{"formula": "Cl-terminated Si0.5Ge0.5(100)-(2×1) (one Cl per dimer atom)", "case": "PH3 adsorbed, surface cell area 1.22 nm²", "xc": "r2SCAN+rVV10", "remark": "one random arrangement of the alloy", "d_min(P_molecule–Cl_surface) [Å]": 3.57}